Computed values

At the DFT-LDA level, ordered Ga₀.₅Al₀.₅ (R3̄m, No. 166) (remark: doubtful) shows an average DOS within approximately ±0.4 eV of the Fermi level of 0.366 states/eV per atom.
According to DFT-LDA, a sheet of 4H-tin disulfide (P6₃mc, No. 186) (5L) (remark: doubtful) has a CBM depth below vacuum of 5.59 eV. Experimentally, SnS2 (P-3m1) has an electron affinity of 4.2 eV.
At the DFT-LDA level, a sheet of Mg₂ZnCl₆ (C2/m, No. 12) (2L) shows a harmonic mean of the directional hole effective masses of 2.290 m0.
According to PBE+D3(BJ), a neutral Al-on-P antisite in AlPS2Se2 (P-4) (24-atom cell, from the pure elements) has an energy of formation of 0.35 eV.